Simulation summary

r²SCAN predicts that Hf2V2C3 (No. 166) has a density of 9.85 g/cm³, an energy above competing phases of 138 meV/atom, a cohesive energy of 7.14 eV/atom and a states at Fermi level of 0.37 per eV per atom.
r2SCAN+rVV10 predicts that MgO (100) [Fm-3m] on a ScPO4 (110) [I4_1/amd] substrate has a work of separation of 0.663 J/m², a shortest distance across of 2.13 Å and an interface dipole of -1.22 eV.
r²SCAN gives CoPt on amorphous ZrO2 (remark: a learned potential made the glass) a work function of the parted electrode of 4.82 eV and a unrelaxed work of separation of 1.58 J/m².
r2SCAN+rVV10 predicts that Al2O3 (0001) [R-3c] on a PbTe (111) [Fm-3m] substrate has a work of separation of 1.03 J/m², a shortest distance across of 2.44 Å and an interface dipole of 0.249 eV.